First-principles data

| Compound | Symmetry | System | Functional | Remark | Result | experimental value |
|---|---|---|---|---|---|---|
| tetragonal zirconium(IV) oxide | - | - | GGA-PBE | - | mass per unit volume 5.908 g cm⁻³; mean nearest-neighbour (NN) spacing 2.077 angstrom; mean interatomic distance between zirconium and its 4 nearest neighbouring atoms 2.077 angstrom | density 5.86 g/cm³ (tetragonal) |
| (110) beta-mercury(II) sulfide surface | - | t<sub>film</sub> = 12.5 Å | PET-OMAD-S+D3(BJ) (machine-learned potential) | - | surface formation energy 0.45 J/m² | - |
| (100) ordered In<sub>0.4</sub>Ga<sub>0.6</sub>Sb surface | Imm2, No. 44 | t<sub>film</sub> = 4.4 Å | r²SCAN | - | mean nearest-neighbour (NN) spacing 2.654 angstrom; vertical distance between the film's topmost and bottommost nuclei 2.914 angstrom; shortest nearest-neighbor distance 2.608 angstrom | - |
| MgCu2-type Zn<sub>2</sub>Zr | - | In<sub>Zn</sub> center, 1 in every 16 substituted | GGA-PBEsol | doubtful | density of electronic states g(E) within roughly 0.4 eV on either side of the Fermi level 0.918 states/eV per atom | - |